DFT results

Crystal; Space group; Case; Method; Remark; Result
ScTiTa2O8; P2; -; mBEEF; -; magnetization M 0.08 μB/atom
Li3YAs2; P-3m1; -; r2SCAN; -; electron effective mass 0.33 mₑ
Hf2Al; I4/mmm; -; PBEsol; -; K_0 117 GPa
Ni10SnSiSe4; Cmmm; uniaxial strain ε = -1.6% along [001]; r²SCAN+rVV10; -; "DOS within ~0.4 eV of E_F 0.567 states/eV per atom; strain energy 1.520 meV atom⁻¹; axial stress under uniaxial loading (tensile positive) -2.226 GPa"
NaIBr2; R-3m; -; PET-OMat-S (machine-learned potential); -; "Hill-averaged shear modulus G_H 2.62 GPa; Young's modulus (Voigt–Reuss–Hill average) 7.30 GPa; elastic tensor component C11 11.58 GPa; elastic tensor component C12 6.70 GPa; elastic tensor component C13 10.37 GPa; elastic tensor component C33 45.81 GPa"
BaHTeI; P63mc; -; SevenNet-0 (machine-learned potential); -; "elastic tensor component C44 5.08 GPa; Poisson's ratio (Voigt–Reuss–Hill average) 0.345"
Pb2STe; I-42d; -; GLLB-SC; doubtful; electron effective mass 0.50 mₑ
PtCd2Ag2; Cm; -; HSEsol; -; atomic volume 17.3 A^3/atom